Simulation summary

| compound | case | method | remark | log10[k(250 °C)/s⁻¹] for the adsorbed precursor state reacting |
|---|---|---|---|---|
| methylated amorphous SiO$_{2}$ with 2.8 Si-CH$_{3}$/nm² and 1.4 OH/nm² (model of SiOCH) | reaction O-H* + SiH2(NEt2)2 → O-SiH(NEt2)2* + H2 (SiH2(NEt2)2 = bis(diethylamino)silane), at a gas pressure of 10 Pa, in a 1.45 nm² simulation cell | transition-state theory on HSE06-D3(BJ)//r2SCAN+rVV10 | r2SCAN+rVV10 missed its lab check on sticking probabilities; one patch of a glass that a learned potential made; the slab may have a lower form; with estimated vibrations | -2.7 |